DFT results

RhSi2 (space group Fm-3m) (cell parameters taken from RhGe2) was studied in PET-MAD-S 1.6 (machine-learned potential), where its aggregate compressional wave velocity V_P equals 5.016 km s⁻¹, its transverse sound velocity v_t of the polycrystalline aggregate equals 1.925 km s⁻¹ and its Debye temperature from elastic wave velocities equals 253.4 K.
Within SevenNet-0 (machine-learned potential), Cu4RuTa (space group F-43m) is found to have an aggregate compressional wave velocity V_P of 4.282 km s⁻¹, a transverse sound velocity v_t of the polycrystalline aggregate of 1.532 km s⁻¹ and a Debye temperature from elastic wave velocities of 221.2 K.